rhombohedral ZnInGaO$_4$ (R3m, no. 160), phosphorus-on-oxygen substitution (P$_{\mathrm{O}}$), on the 3a site with 3 Ga neighbours at a mean 1.91 Å
functional: DD-RSH-CAM
remark: a lower state may be missing; a further charge may be stable; this method missed its lab check
highest stable charge: 5 e
lowest stable charge: -1 e